Task: estimate the r2SCAN meta-GGA result for the (100) surface of BaAg4Sb2 (P42/mnm) (12.7 Å film).
Answer: E_surf 0.54 J m-2